Computed values

Crystal & Space group & System & Theory & Remark & Result \\
\hline
tetragonal Al$_4$As$_3$PO$_{16}$ & I$\bar{4}$ & - & HSE06@PBE & - & theoretical bandgap 6.20 eV \\
trigonal TiMoSSe$_3$ & P3m1 & P atom occupying a Se lattice site (site 1 of 3), 1 in 12 & PET-OMAD-S (machine-learned potential) & doubtful: it includes the strain energy of another functional's geometry & ΔE$_{sub}$ 1.59 eV \\
cubic ordered Sn$_{0.125}$Si$_{0.375}$Ge$_{0.5}$ & P$\bar{4}$3m & neutral Si on the Ge site, 32-atom cell, from the pure elements & TPSS & doubtful: it includes the strain energy of another functional's geometry & defect formation enthalpy ΔH$_f$ 0.00 eV \\
HfZrSe2Te2 & P2/m & sheet, 2 layers & revPBE & - & WF 4.83 eV \\